[PET-OMat-S (machine-learned potential)] Bi3Sb3Se3Te5S, 2D form (remark: doubtful: the cell and its end members may not have kept one structure): mixing enthalpy ΔH_mix with respect to BiSbSeTe2 and BiSbSeS2 in the same 2D structure = -3.023 meV/atom